Computed values

low-density amorphous InGaZnO4 (5.24 g/cm³) with one O atom replaced by Cl was studied in HSE06 (remark: a learned potential made the glass; not checked against measurements), where its standard deviation over sites of the reaction energy of filling the O vacancy (from ½Cl2, charge 0 when empty and +1 when filled, Fermi level at the conduction band minimum) equals 0.49 eV and its standard deviation over sites of the reaction energy of filling the O vacancy (from ½Cl2, charge +2 when empty and +1 when filled, Fermi level at the conduction band minimum) equals 0.53 eV.
Within HSE06 on r2SCAN geometries, an O atom (bonded to 1 In and 4 Zn; to 1 In and 3 Zn without the defect; 2.76 Å from the defect) at an O vacancy holding two H (charge +2; as one H on metal and a hydroxyl; the missing O was bonded to 1 In and 3 Zn; nearest metals Zn at 1.9 Å, Zn at 2.0 Å, Zn at 2.4 Å, In at 2.6 Å and Ga at 3.1 Å) in a-InGaZnO (In:Ga:Zn = 1:1:4) (remark: such values missed their lab check; a learned potential made the glass) is found to have a quadrupole coupling C_Q of ¹⁷O of 3.71 MHz.
germanium (Fd-3m) (in shear on (111) along [1-10], other stresses relaxed) was studied in r2SCAN, where its true shear stress (at 21% shear strain) equals 6.92 GPa, its true shear stress (at 24.5% shear strain) equals 7.19 GPa, its true shear stress (at 28% shear strain) equals 7.05 GPa and its true shear stress (at 31.5% shear strain) equals 6.92 GPa.
Within PBEsol on rescaled r2SCAN geometries, a free-standing 0.62 nm diameter [001] nanowire of PtSi (Pnma) (12 atoms per repeat, as Pt6Si6) (remark: not checked against measurements; partly reconstructed from the ideal cut) is found to have an excess energy over the bulk crystal (0 K) of 1.101 eV/atom and an excess energy per nominal surface area (0 K) of 1.83 J/m².
amorphous indium gallium oxide (In:Ga = 3:1 in atomic ratio) with interstitial fluorine (at a site where it rests at charge -1 as a fluoride ion, with F bonded to Ga at 2.02 Å, In at 2.22 Å, Ga at 2.33 Å, Fermi level at the conduction band minimum, against ½F2) was studied in r2SCAN (remark: a learned potential made the glass; not checked against measurements; one site in one model), where its formation energy (charge -1) equals -2.30 eV.
SiO2/Si(001) interface with a nearby oxygen vacancy (0.6 Å into the amorphous SiO2 from interface 2, at a site bonded to 2 Si) was studied in r2SCAN (remark: one site in one model; shallow levels aren't counted), where its stable charge across the gap of Si equals 0.00 e.
Si3H8(ads) → SiH3SiH2SiH2(ads) + H(ads) on tetragonal MoSi2(110) (Mo/Si termination) was studied in RPBE//rev-vdW-DF2 (remark: it probably has a faster way to split), where its energy of the transition state relative to the gas-phase reactant equals -0.92 eV.
an adatom of Se on the Se face on free-standing monolayer MoSSe (Janus 2H) was studied in r2SCAN+rVV10 with spin–orbit coupling (remark: such values missed their lab check), where its transition level above valence band (0/-1) equals 1.91 eV, its transition level below conduction band (0/-1) equals -0.31 eV and its transition level relative to the vacuum level (0/-1) equals -3.91 eV.